DFT results

We ran r2SCAN on Ti₄O₅ (I4/m, no. 87) (biaxially strained by +1% in the (001) plane) and found that its DOS within ~0.2 eV of E_F is 0.463 states/eV per atom, its strain energy E_s is 2.944 meV atom⁻¹ and its average in-plane stress (tensile positive) is 4.518 GPa.

We ran PBEsol on Ba4Ga (I4/m) and found that its DOS within ~0.2 eV of E_F is 0.908 states/eV per atom, its G_VRH is 8.12 GPa, its modulus of elasticity (Hill average) is 20.02 GPa, its C11 is 17.28 GPa, its C12 is 9.60 GPa and its C13 is 6.95 GPa.

We ran LDA on CuInSb (I4mm, no. 107) and found that its DOS within ~0.2 eV of E_F is 0.402 states/eV per atom and its average v_F is 9.173 10⁵ m/s.

We ran PBEsol on BaVO3 (Pm-3m) (+3% uniaxial strain along [111], other dimensions held) and found that its DOS within ~0.2 eV of E_F is 0.357 states/eV per atom, its spin polarisation in the vicinity of the Fermi level is 13.28 %, its strain energy E_s is 11.14 meV atom⁻¹ and its uniaxial stress σ (positive in tension) is 10.22 GPa.

When Cu7Si2 (P-3m1) (at 12 GPa) is calculated with LDA, the DOS within ~0.2 eV of E_F is 0.226 states/eV per atom.

We ran PBEsol on WSi (P2₁3, no. 198) (uniaxial [111] strain of +1.5%) and found that its DOS within ~0.2 eV of E_F is 0.586 states/eV per atom, its strain energy E_s is 3.441 meV atom⁻¹ and its uniaxial stress σ (positive in tension) is 5.176 GPa.

When TiTa₂Al₂ (P4/mbm, no. 127) (in the unit cell of TiMo₂Al₂) is calculated with MS-B86bl, the DOS within ~0.2 eV of E_F is 0.611 states/eV per atom.

When CoPt₂Pd (P4/mmm, no. 123) is calculated with vdW-DF, the DOS within ~0.2 eV of E_F is 1.044 states/eV per atom, the average v_F is 3.871 10⁵ m/s, the spin polarisation in the vicinity of the Fermi level is -31.39 % and the largest atomic spin magnetic moment is 1.937 Bohr magnetons.